First-principles data

compound; symmetry; theory; bulk modulus [GPa]
Ta6CoRu5; No. 12; r²SCAN; 257